Calculated properties

CsKS (P4/nmm), (100) surface, 15.1 Å film | DFT-LDA | ionization potential (IP) 3.2 eV
CoPt2Cu, (110)-cut slab, around 8 angstroms thick, outermost cobalt swapped out for aluminum | GGA-PBEsol | average DOS within approximately ±0.2 eV of the Fermi level 0.809 states/eV per atom | electron spin polarization in an energy window around E_F -39.29 % | largest local magnetic moment (spin contribution) 1.965 μB
LiHg2TlS4 (I-42m, tetragonal), antimony incorporated on the mercury sublattice (Sb_Hg), 1-in-8 replacement | r²SCAN | unit-cell parameter a 5.863 Å | cell length c 11.85 Å | average distance from the dopant site to its 4 nearest neighbors 2.654 Å | relative change in volume per atom 2.307 %
TiMoCu (P4/nmm, tetragonal) | MACE-MPA-0 (machine-learned potential) | bulk modulus B_0 171 GPa
Ir2Pt (Cmcm), (001) surface, 9.6 Å film | GGA-PBEsol | electron work function 5.7 eV
Bi4V2O11 (P-1, triclinic), neutral oxygen monovacancy (v_O) (site 4 of 6), supercell size: 34 atoms, reference: pure elements | HSE | E_form 5.1 eV
Ti4AlSiC2 (P-6m2, hexagonal), neutral native carbon interstitial (C_i), supercell size: 32 atoms, reference: pure elements | HSE (remark: doubtful: it includes the strain energy of another functional's geometry) | E_form 1.5 eV
(11-20) KAcSeTe surface (R3m, rhombohedral), 7.0 Å thin film | SG4 | ionization potential (IP) 3.9 eV
Ti3VN4 (Pm-3m, cubic) | DFT-LDA | calculated band-gap energy 0.0 eV
La2RuZn3 (R-3m, rhombohedral), neutral lanthanum-on-ruthenium antisite defect (La_Ru), supercell size: 24 atoms, reference: pure elements | r²SCAN | E_form 1.0 eV
HfCrPt6 (P4/mmm, tetragonal), neutral chromium monovacancy (V_Cr), calculated in a cell of 32 atoms | HSE | average DOS within approximately ±0.4 eV of the Fermi level 0.581 states/eV per atom | electron spin polarization in an energy window around E_F 9.78 % | cell spin magnetic moment 10.54 μB | largest local magnetic moment (spin contribution) 3.523 μB
NbV2Ga2 (P4/mbm), neutral Ga vacancy, 30-atom cell, from the pure elements | SOGGA11 (remark: doubtful: it includes the strain energy of another functional's geometry) | E_form 2.2 eV